{"compound": "MoS8Ti2W", "space_group": "Imm2", "method": "rev-vdW-DF2", "V/N [Å³ per atom]": 18.4}